First-principles data

When the Bi_Hf defect (next to 6 Te) in trigonal Hf2ZrSeTe5 in P3m1 (1 out of 8) is calculated with PET-OMAD-S (machine-learned potential) (remark: doubtful: it includes the strain energy of another functional's geometry), the substitution energy is 2.8 eV.

When the As_Se defect in hexagonal KCuSe in P63/mmc (1 out of 8) is calculated with r²SCAN, the substitution energy is 1.4 eV.

When the F_S defect (next to 6 Hf) in hexagonal HfZrCS in P-6m2 (1 out of 8) is calculated with LDA (remark: doubtful: it includes the strain energy of another functional's geometry), the substitution energy is 0.1 eV.

When the S_B defect in orthorhombic ruthenium diboride in Pmmn (1 out of 16) is calculated with r²SCAN, the substitution energy is 2.9 eV.

We ran r²SCAN on P substituting for As (site 1 of 3) in In8N3As5 in Pmm2 (1 in 10) and found that its substitution energy is 0.1 eV.

We ran HSE06+D3(BJ) on As substituting for S (site 6 of 6) in NbSnS3Se in P3m1 (1 in 18) and found that its substitution energy is 1.5 eV.

When Br substituting for Cl in Fr2PtCl6 in Fm-3m (1 in 24) is calculated with r²SCAN, the substitution energy is 0.2 eV.

We ran r2SCAN+rVV10 on the B_Ge defect in monoclinic ordered BeGeP0.5As1.5 in C2 (1 out of 8) (remark: doubtful) and found that its substitution energy is 1.0 eV.

We ran r²SCAN on the In_Pd defect in orthorhombic K2PdF3Cl in Amm2 (1 out of 4) and found that its substitution energy is -2.2 eV.

When the As_Ge defect (next to 4 Ge) in orthorhombic ordered Ge0.75Si0.25 in Pmm2 (1 out of 24) is calculated with HSE06, the substitution energy is 0.6 eV.

When the La_Ba defect in orthorhombic BaCd2 in Imma (1 out of 8) is calculated with vdW-DF-cx (remark: doubtful: it includes the strain energy of another functional's geometry), the substitution energy is 0.2 eV.

We ran PBEsol on the Fe_Pd defect in trigonal palladium ditelluride in P-3m1 (1 out of 9) and found that its substitution energy is 0.7 eV.